Computed values

Formula  Space group  Case  Theory  Result
C15 V<sub>2</sub>Zr  Fd-3m, #227  substitutional Ti impurity at the Zr site, site fraction 1/8  r2SCAN  DOS within ~0.4 eV of E<sub>F</sub> 1.868 states/eV per atom
3C-SiC  -  (110) face, slab thickness 10.8 Å, H-passivated  HSE06@PBE  VBM depth below vacuum 5.7 eV